First-principles data

HSE06 run on HfZrO4 (Pc), Cr on Hf's site, polar orthorhombic phase, Hf and Zr in alternate (001) planes, charge +1, spin 1/2, about C1 symmetry, nucleus: Zr with 7 O at 2.03 to 2.30 Å, 3.33 Å from the atom with the most spin (remark: hardly checked against measurements for such a metal; may be spin-contaminated; the isotropic part lacks core polarization) finished: ⁹¹Zr anisotropic hyperfine coupling constant b (A∥ = a + 2b) = -1.32 MHz
HSE06 run on monoclinic ZrO₂, complex of the oxygen self-interstitial and hafnium substituting for zirconium, charge +1, spin 1/2, about C1 symmetry, nucleus: Zr with 8 O at 2.07 to 2.58 Å, 2.58 Å from the atom with the most spin (remark: this charge is never the stable one; the isotropic part lacks core polarization) finished: ⁹¹Zr anisotropic hyperfine coupling constant b (A∥ = a + 2b) = 0.10 MHz
PBEsol on HSE06 geometries run on ZrSiO₄ (No. 141), complex of a hydrogen interstitial defect and lanthanum substituting for zirconium, charge -1, spin 1/2, about C1 symmetry, nucleus: Zr with 8 O at 2.15 to 2.36 Å, with the most spin (remark: hardly checked against measurements for such a metal; this charge is never the stable one; the orbital term is left out, and may be large; the isotropic part lacks core polarization) finished: ⁹¹Zr anisotropic hyperfine coupling constant b (A∥ = a + 2b) = 20.2 MHz